Simulation summary

formula, symmetry, case, theory, ΔV/V_0 [%]
hexagonal B₆N₅P, P6̄2m, at a pressure of 3 GPa, rev-vdW-DF2, -6.803